Computed values

Calculations on the (121) surface of MoFe2B4 (Immm) with r²SCAN yield a surface energy σ of 2.02 J/m2.
Calculations on ZnSeF6 (P-31c) with r²SCAN+rVV10 yield a calculated direct band gap of 5.52 eV.
With r²SCAN, we obtain for ScTiIr2 (Fm-3m, cubic) a highest magnetic moment on any atom of 0.35 μB, a saturation magnetic polarisation J_s of 0.13 T, an abs((N_↑ − N_↓)/(N_↑ + N_↓)) at E_F of 42 % and an energetic preference for ferromagnetism over the lowest-lying alternative ordering of 7 meV per magnetic atom.
With r²SCAN, we obtain for TiFeAl (Pnma, orthorhombic) an atomic volume of 14.6 Å³/atom.
Calculations on Re5Tc4Ge (Amm2) with r²SCAN yield a ΔH_f of -0.01 eV per atom.
With r²SCAN, we obtain for Nb4V12BeB9 (P4/mcc, tetragonal) a net magnetization of 0.00 μB/atom.
Calculations on TeS2 (C2, monoclinic) (carriers: electrons) with a model fitted to full electron-phonon transport (PBEsol, on bands fitted to HSE06's, with spin-orbit coupling) yield an optimal orientation-averaged n-type S²σ from a model fitted to full e-ph matrix elements of 3.4 μW/(cm K²).
Calculations on Rb2MgBr4 (I4/mmm, tetragonal) with AFQMC on cohesion (against r²SCAN+rVV10) yield an AFQMC correction to the cohesive energy of -0.05 eV per atom.